{"formula": "Mn3PtZn4", "sg": "#65", "case": "spin-polarized, FM", "xc": "DFT (PBEsol)", "lattice constant a [Å]": 7.237, "lattice constant b [Å]": 7.741, "lattice constant c [Å]": 3.778, "density [g/cm³]": 9.752, "mean distance to the nearest neighbour [Å]": 2.609}
{"formula": "InGaAl4N6", "sg": "#8", "case": "-0.75% [100] uniaxial strain", "xc": "DFT (PBEsol)", "lattice constant a [Å]": 11.65, "lattice constant b [Å]": 3.188, "lattice constant c [Å]": 7.583, "density [g/cm³]": 4.591, "mean distance to the nearest neighbour [Å]": 1.908, "shortest distance from Al to its first shell of neighbours [Å]": 1.857}